crystal	space group	system	method	remark	electrons' mean free path at 300 K [nm]
Sc$_{3}$Al	Pm$\bar{3}$m	-	DFT-r2SCAN	-	2.792
HfAgCuIn	F$\bar{4}$3m	-	DFT-r2SCAN	-	8.377
CaMoB4	P6/mmm	-	DFT-PBEsol	-	11.53
antiperovskite SnY$_{3}$C	-	-	DFT-PBEsol	-	8.283
NbPtSi	P6$_{3}$mc	-	DFT-PBEsol	doubtful	1.836
ZrAuZn2	Fm-3m	-	DFT-r2SCAN	-	3.228
SrPtSb	P6$_{3}$/mmc	-	DFT-r2SCAN	-	3.487
hexagonal MgB$_{2}$	-	-	DFT-PBEsol	-	19.39
BaCa$_{2}$Mg	Fm$\bar{3}$m	-	DFT-r2SCAN	-	8.677
Ba$_{2}$NiGe	R3m	-	DFT-r2SCAN	doubtful	7.193
GeSi$_{2}$C$_{2}$Sn	P3m1	applied [1$\bar{1}$00]–[11$\bar{2}$0] shear of +5.4%	DFT-PBEsol	-	9.262
Cu2Ag	Fd-3m	-	DFT-r2SCAN	-	24.12
CuP	Cmcm	in the RuP lattice	DFT-PBEsol	-	3.768
Sc$_{2}$AgSn	Fm$\bar{3}$m	-	DFT-r2SCAN	-	2.288
MgTiNi$_{2}$	Fm$\bar{3}$m	-	DFT-r2SCAN	-	4.814
Ti$_{2}$NbAu	Fm$\bar{3}$m	-	DFT-r2SCAN	-	9.435
BaSr$_{2}$Mg	Fm$\bar{3}$m	-	DFT-r2SCAN	-	9.299
WTa	Fd$\bar{3}$m	-	DFT-PBEsol	-	11.44